{"compound": "subsurface F_i beneath Ni/Si-terminated NiSi(010)", "system": "cell axes ordered b < a < c, 5.2 atoms/nm² of F (3 per cell), weakest-bound adatom at its most stable site with depth 2.15–4.3 Å, remaining adatoms on the surface", "method": "rev-vdW-DF2", "remark": "this method missed its lab check on pure metals", "ΔE vs. F(ads) [eV]": 4.13}
{"compound": "ordered Mg0.5Zn0.5Se", "space_group": "P-4m2, no. 115", "system": "Ti substituting for Zn, alloy with ordered site occupancies", "method": "HSE06 hybrid DFT", "remark": "this method missed its lab check on levels", "photoluminescence linewidth at 300 K for recombination of a valence-band hole with the defect in charge state 0 [eV]": 0.35}
{"compound": "interstitial O atom close to the interface of amorphous HfO2 with single-layer MoS2", "system": "0.4 Å into the monolayer MoS2 from interface 1, bonded to 3 Hf at charge +1, bonded to 3 Hf at charge -2", "method": "TASK", "remark": "one site in one model; a metastable level in HSE06; the glass itself may hold the carrier; its depth differs with its charge; the same calculation in HSE06 missed its lab check", "trap level Et(-1/-2) measured from EV of the MoS2 monolayer [eV]": 0.38}
{"compound": "zinc selenide ZnSe", "system": "C substituting for Se, charge state -2, free-carrier scattering neglected, defect concentration 1 × 10²⁰ cm⁻³", "method": "r2SCAN + T-matrix and Boltzmann transport", "remark": "this method missed its lab check on dopants that give free carriers", "average phonon-defect scattering rate at 0.5 THz due to the mass difference only [ns⁻¹]": 0.018, "average phonon-defect scattering rate at 1 THz due to the mass difference only [ns⁻¹]": 0.30, "average phonon-defect scattering rate at 1.5 THz due to the mass difference only [ns⁻¹]": 1.8, "average phonon-defect scattering rate at 2 THz due to the mass difference only [ns⁻¹]": 7.8, "average phonon-defect scattering rate at 3 THz due to the mass difference only [ns⁻¹]": 26}
{"compound": "a shorted capacitor of tetragonal (P4mm) PbZr0.5Ti0.5O3 (001) between Co-ended CoAl(001) electrodes", "system": "16 cation planes thick, ending in (Zr,Ti)O2 below and PbO above, ordered alloy, CsCl-type CoAl strained to fit the film, abrupt single-domain model, polarized toward the top interface", "method": "spin-polarized r2SCAN+rVV10 on geometries relaxed without spin", "remark": "the same calculation in HSE06 missed its lab check; sensitive to spin", "electron injection barrier at the electrode from which the polarization points away [eV]": 1.12, "Schottky barrier for electrons ΦBn (P toward the contact) [eV]": 0.50, "hole Schottky barrier height with polarization pointing away from the interface [eV]": 1.70, "hole barrier Φh at the interface with positive bound polarization charge [eV]": 2.32}
{"compound": "gaseous Se(NEt2)", "system": "name: (diethylamido)selenium", "method": "ωB97M-V//ωB97X-D3(BJ)", "remark": "not checked against measurements", "adiabatic electron affinity Eea [eV]": 1.47}
{"compound": "amorphous Ga2O3", "system": "reaction Ga-O + NH3 → Ga-NH2 + H-O of one molecule with one Ga-O bond, at one 1.79 Å bond picked for a low transition state and for a low product, with the attacked Ga bonded to 4 O, and the leaving O to 2 Ga at an angle of 103° to the bond", "method": "r2SCAN on r2SCAN+rVV10 geometries", "remark": "barely checked against measurements; a learned potential made the glass; other bonds change too; probably about 0.2 eV too low, to judge by coupled cluster on molecules; the search is unsure in glasses with a metal; the attacked bond doesn't fully break", "Ea (from the molecule's lowest state next to the bond) [eV]": 0.86}
{"compound": "a-In–Ga–Zn–O with cation ratio In:Ga:Zn = 3:1:2", "system": "O atom (neighbours Ga at 1.92 Å (which has 5 O), Zn at 2.07 Å (4 O), In at 2.14 Å (5 O), Zn at 2.22 Å (5 O)), non-defective cell, melt-quench realization 6, spectrum broadened by 1 eV, photon energies calibrated using the experimental ZnO peak", "method": "r2SCAN with half a core hole", "remark": "not checked against measurements; a learned potential made the glass", "X-ray absorption cross-section σ at O K-edge peak 1 of 3 [Mb]": 1.51, "peak absorption cross section at the oxygen K edge (2nd peak out of 3) [Mb]": 0.82, "oxygen K-edge X-ray absorption cross section at peak 3 of 3 [Mb]": 0.38}
{"compound": "ferroelectric t-PbTiO3(001) (P4mm) between (001)-oriented chromium plates with no voltage across them", "system": "16 cation planes thick, ending in TiO2 below and PbO above, bcc Cr strained to fit the film, abrupt single-domain model, polarized away from the top interface", "method": "LDA on r2SCAN+rVV10 geometries", "remark": "not checked against measurements; sensitive to the k-mesh; carriers spilled into the film in r2SCAN+rVV10, so barriers and fields reflect a pinned band edge, not the interface", "out-of-plane E-field in the film (negative if depolarizing) [MV/cm]": -0.3}
{"compound": "hydroxylated hexagonal La2O3(0001) (10.0 OH/nm²)", "system": "surface O atom (bonded to O and 5 La; 3.4 Å below the adsorbate-free surface's top heavy atom) beside reacted Cl2 (split into 2 × Cl (on La)), θ = 0.83 nm⁻²", "method": "r2SCAN ΔSCF on r2SCAN+rVV10 geometries", "remark": "its lab check passed, but had no case like this; one of several forms of this termination; the surface is metastable, as it has a lower form; the substrate's O line converged slowly; other products may be lower; a little less sure, as it converged slowly", "XPS chemical shift of O 1s from the substrate component [eV]": 2.86, "relaxation contribution to the O 1s chemical shift with respect to the substrate peak [eV]": 0.36}
{"compound": "amorphous In-Ga-Zn oxide (In:Ga:Zn = 1:4:1)", "system": "Ga atom (bonded to 4 O; to 5 O without the defect; 2.57 Å from the defect) at an O vacancy (charge 0; the missing O was bonded to 1 In and 2 Ga; nearest metals Ga at 1.8 Å, In at 1.8 Å, Ga at 2.6 Å, Ga at 3.3 Å and Ga at 3.3 Å)", "method": "LAK on r2SCAN geometries", "remark": "such values missed their lab check; a learned potential made the glass; the sign means little, as η is near 1", "C_Q(⁷¹Ga) [MHz]": 13.8}
{"compound": "rutile (TiO2)", "system": "Mg substituting for Ti next to an O monovacancy, charge -1, spin 1/2, about C1 symmetry, nucleus: O with 2 Ti at 1.83 to 1.97 Å and 1 Mg at 1.97 Å, 1.97 Å from the atom with the most spin", "method": "PBEsol on HSE06 geometries", "remark": "the sign means little, as η is near 1", "electric quadrupole interaction constant eQV_zz/h of O-17 [MHz]": -1.79}
{"compound": "Cl on O's site in amorphous Ga-Zn oxide (Ga:Zn = 2:1)", "system": "at an O site originally bonded to Ga at 1.85 Å, Ga at 2.03 Å, Zn at 2.12 Å, Zn at 2.15 Å", "method": "DD-PBE0", "remark": "a learned potential made the glass; not checked against measurements; one site in one model", "Fermi level, counted upwards from the conduction band minimum, at which the ion takes two electrons and parts into a neutral O vacancy and a distant ion (charge +1) [eV]": -0.18}
{"compound": "W vacancy near the interface of h-BN on single-layer WSe2", "system": "3.2 Å into the 2D WSe2 monolayer from interface 2, 6 Se nearest neighbours", "method": "HSE06+D3(BJ)", "remark": "one site in one model; one charge is only metastable; includes a wider rearrangement of the stack; not converged with the cell's size; this method missed its lab check", "optical (+1 → 0) transition level above the monolayer WSe2 VBM [eV]": 0.09, "structural relaxation energy after vertical charging, q = +1 to q = 0 [eV]": 0.10, "optical (0 → +1) transition level above the monolayer WSe2 VBM [eV]": -0.25, "structural relaxation energy after vertical charging, q = 0 to q = +1 [eV]": 0.24, "mass-weighted distortion ΔQ (+1/0) [amu^½ Å]": 3.9}
{"compound": "amorphous ternary oxide containing indium and zinc in a mole ratio of 1 to 2", "system": "Zn atom (neighbours O at 1.83, 1.88 and 1.99 Å; nearest metal Zn at 2.88 Å; 2.19 Å from the defect) at an O vacancy (charge +2; the missing O was bonded to 2 In and 1 Zn; nearest metals In at 2.1 Å, Zn at 2.2 Å, In at 2.3 Å, Zn at 2.6 Å and Zn at 3.2 Å)", "method": "HSE06 on r2SCAN geometries", "remark": "such values missed their lab check; a learned potential made the glass", "C_Q(⁶⁷Zn) [MHz]": 51.3, "quadrupolar asymmetry parameter ηQ": 0.69}
{"compound": "baddeleyite-type HfO2", "system": "Al substituting for Hf next to an O monovacancy, 4-coordinate O site, mean O–Hf bond length 2.20 Å, spin-only moments 1 μB (charge 0) and 0 μB (charge -1), charge 0 in a higher-lying local minimum", "method": "HISS", "remark": "this method missed its lab check", "(0/-) acceptor level above the valence band [eV]": 4.81, "(0/-) acceptor level below the conduction band [eV]": 1.76}
{"compound": "CNH2* → NH2* + C* on Al/Ru-terminated RuAl(110)", "method": "harmonic transition-state theory on r2SCAN+rVV10//rev-vdW-DF2", "remark": "the same calculation in rev-vdW-DF2 missed its lab check on barriers; the slab's lower magnetic state isn't used", "log₁₀ of the forward rate constant kf (s⁻¹) at 200 °C": -0.5, "log₁₀ of the forward rate constant kf (s⁻¹) at 300 °C": 1.7, "log₁₀ of the forward rate constant kf (s⁻¹) at 400 °C": 3.4, "log10 kb (s⁻¹ per site, unit coverages) at 300 °C": 1.1}
{"compound": "host Si-O bond close to the interface of an amorphous Al2O3 film on amorphous SiO2", "system": "0.4 Å into the amorphous Al2O3 from interface 1, total charge 0, reaction: Si-O + H2O → Si-OH + H-O", "method": "r2SCAN meta-GGA", "remark": "one path at one site in one model; not checked against measurements", "ΔEIS vs. neutral site + H2O(g) [eV]": -0.82, "ETS relative to neutral site + H2O(g) [eV]": 1.82, "EFS − E(site⁰) − E(H2O, gas) [eV]": -0.08}
{"compound": "gallium phosphide GaP", "system": "Ir substituting for Ga", "method": "HSE06 hybrid DFT", "zero-phonon line for hole capture in charge state -1 [eV]": 1.34, "dFC (hole capture, initial charge state -1) [eV]": 0.21, "mean phonon energy ħω for hole capture at q = -1 [meV]": 30, "lower bound on the Huang–Rhys factor S for hole capture in charge state -1": 6.9, "ΔEb (classical, nonradiative hole capture, q = -1) [eV]": 1.54, "PL band maximum ħω_max for radiative capture of a VBM hole in charge state -1 [eV]": 1.13}
{"compound": "2H-WSe2 (P63/mmc) with Hf on 4.17% of the W sites (6.7×10²⁰ cm⁻³)", "system": "bulk layered crystal, periodic array of neutral dopants, at the undoped r2SCAN+rVV10 lattice, no spin-orbit coupling", "method": "TASK on r2SCAN+rVV10 geometries", "remark": "not checked against measurements; its carriers are neither clearly free nor bound", "doping-induced energy shift of the bottom level of the split CB edge manifold [eV]": -0.021, "CB-edge spectral weight in the lowest split level [%]": 33, "energy of the second-lowest split conduction-band-edge level in the doped crystal relative to the undoped edge [eV]": 0.076, "spectral weight of the second-lowest sublevel of the split CBM [%]": 61}
{"compound": "3C-SiC", "space_group": "F-43m, no. 216", "system": "Ga substituting for C, 1 × 10^20 defects per cm^3, each with charge +1 and 2 unpaired electrons, no phonon scattering by free carriers", "method": "HSE06 (partly with r2SCAN force constants) + T-matrix and Boltzmann transport", "remark": "the same calculation in r2SCAN missed its lab check on dopants that give free carriers; leaves out scattering by the defect's spin or reorientation; may not be converged in the phonon mesh; rough, as its electronic state depends on the k-points", "κ_lat at 300 K with the defects modeled as pure mass disorder [W/(m K)]": 251}
{"compound": "Hf0.5Zr0.5O2 in the tetragonal P42/nmc structure with Ba replacing 3.12% of the cations, charge-balanced by vacancies on 1.56% of the O sites", "system": "in-plane lattice fixed to the polar phase's (001) plane at -1% biaxial strain, most stable orientation of this phase, one Zr16Hf15BaO63 special quasirandom structure", "method": "HSE06 on r2SCAN+rVV10 geometries", "remark": "the same calculation in r2SCAN+rVV10 missed its lab check; the tetragonal cell is distorted, and is tetragonal only on average", "energy referenced to the polar Pca21 film [meV per formula unit]": 49.2}
{"compound": "SiO2 on Si(001)", "system": "added C atom (bonded to 3 H at 1.08 to 1.09 Å and 1 O at 1.42 Å; 4.8 Å into the amorphous SiO2 from the interface) at an O dangling bond (backed by one Si) with added CH3 (charge 0; 4.8 Å into the amorphous SiO2 from the interface) in a stack", "method": "PBEsol ΔSCF on HSE06 geometries", "remark": "atoms' shifts narrowly missed their lab check; one small model of the interface", "C 1s BE (vs. Si VBM, calibrated to one measured peak) [eV]": 286.16}
{"compound": "α-quartz SiO2(10-10) with 7.6 vicinal silanols per nm², after replacing 5.3 OH per nm² by F", "system": "1.31 nm² surface cell", "method": "r2SCAN+rVV10", "remark": "from a provisional projection", "bond-averaged F-Si ICOHP for added F atoms with Si coordination number 1 [eV]": -9.17, "mean ICOBI per F–Si bond, added F with 1 Si neighbors": 0.68}
{"compound": "BaZrO3-based perovskite alloy with 1 In on the Zr sublattice and 1 F on the O sublattice per 8 formula units", "system": "lowest in energy of the configurations tested, no applied stress, space group Pm", "method": "r2SCAN+rVV10", "remark": "not checked against measurements; its symmetry isn't settled", "effective number of nearest neighbors around Zr": 6, "largest zirconium shift from the ideal position [angstrom]": 0.11, "average bond length dav of In [angstrom]": 2.135, "d_min of In bonds [angstrom]": 2.093, "effective number of nearest neighbors around In": 5.9, "largest indium shift from the ideal position [angstrom]": 0.07}
{"compound": "Si(001) with an overlayer of HfO2", "system": "O vacancy (charge 0; 1.0 Å into the amorphous HfO2 from the interface; nearest its centre are Si at 1.3 Å, Hf at 1.9 Å and O at 2.3 Å) in a stack", "method": "PBEsol on HSE06 geometries", "remark": "atoms' shifts narrowly missed their lab check; one small model of the interface", "initial-state O 1s XPS shift produced by the defect at a single atomic site 3.9 Å from its center [eV]": -0.06, "initial-state Si 2p XPS shift produced by the defect at a single atomic site 4.0 Å from its center [eV]": 0.08, "initial-state O 1s XPS shift produced by the defect at a single atomic site 4.1 Å from its center [eV]": 0.15, "initial-state O 1s XPS shift produced by the defect at a single atomic site 4.2 Å from its center [eV]": 0.04}
{"compound": "gallium nitride GaN", "system": "Fe substituting for Ga next to an interstitial H atom, total spin moment of 5 μB in the +1 charge state and 4 μB in the 0 charge state, with a metastable structure in the +1 charge state", "method": "r2SCAN meta-GGA", "remark": "the carrier changes its orbital on the way; one vibration describes it poorly; from an extrapolated curve; such barriers missed their lab check, and real ones can be far lower", "classical electron capture barrier at charge +1 from the configuration coordinate diagram [eV]": 0.00}
{"compound": "cadmium telluride CdTe", "system": "C substituting for Cd, chemical potentials referenced to the elemental phases", "method": "rev-vdW-DF2 with HSE06 band edges", "remark": "not checked against measurements", "defect formation energy at mid-gap [eV]": 5.37, "thermodynamically stable charge state at EF = E_VBM + Eg/2 [e]": 0.00}
{"compound": "the reaction Ti(CH3CH(CH3)O)4* → Ti(CH3CH(CH3)O)3* + CH3CH(CH3)O* on Si-terminated C54-TiSi2(111) precovered with 7.7 CH3 per nm²", "system": "1.82 nm² cell", "method": "harmonic transition-state theory on r2SCAN+rVV10//rev-vdW-DF2", "remark": "the same calculation in rev-vdW-DF2 missed its lab check on clean surfaces' barriers; the surface itself rearranges; an adsorbed state may be short-lived; the layer rearranges into a higher form than its reference, and a lower one may exist; a lower path, on which other bonds change too, may exist; may be too fast, as any rise to the separated fragments isn't counted", "log₁₀ of the forward rate constant kf (s⁻¹) at 200 °C": -21.0, "log₁₀ of the forward rate constant kf (s⁻¹) at 300 °C": -15.7, "log₁₀ of the forward rate constant kf (s⁻¹) at 400 °C": -12.0}
{"compound": "zinc blende Ge0.5Si0.5", "space_group": "F-43m, no. 216", "system": "Ir substituting for Ge, ordered host, 1×10²⁰ defects per cm³ in charge state 0, spin 2S = 1", "method": "HSE06 (partly with r2SCAN force constants) + T-matrix and Boltzmann transport", "remark": "the same calculation in r2SCAN missed its lab check; leaves out scattering by the defect's spin or reorientation; from a small supercell, whose images affect the defect strongly; the real, disordered material conducts heat much less well", "κ_lat at 300 K with the defects modeled as pure mass disorder [W/(m K)]": 49.8, "κ_lat at 300 K with the defect modeled as a pure force-constant perturbation [W/(m K)]": 36.8}
{"compound": "θ-Al2O3", "space_group": "C2/m", "system": "Ga on Al's site next to N on O's site, in its lowest form at each charge", "method": "r2SCAN meta-GGA", "remark": "its two charges lie on unlike sites or axes; not checked against measurements", "(0/-) acceptor level above the valence band [eV]": 1.86, "pressure dependence of the (0/-1) level above EV, d(ET − EV)/dP [meV/GPa]": 8, "pressure coefficient of the energy separation from the (0/-1) level up to the CBM [meV/GPa]": 37}
{"compound": "N2 as a molecular interstitial in an amorphous InGaZnO4 model obtained by cooling at 270 K ps⁻¹", "method": "DD-PBE0", "remark": "a learned potential made the glass; not checked against measurements; a lower hop is often missed; one hop doesn't show how mobile it is", "SD of the minimum one-step N2 hopping barrier across sites bordering voids (charge state 0) [eV]": 0.99}